First-principles data

LDA predicts that CdInTi$_{10}$ (C2/m, no. 12) has a DOS within ~0.4 eV of E$_F$ of 1.303 states/eV per atom. SevenNet-l3i5 (machine-learned potential) gives Ta2ZnAl (I4/mmm) an E$_{form}$ of -0.17 eV atom⁻¹.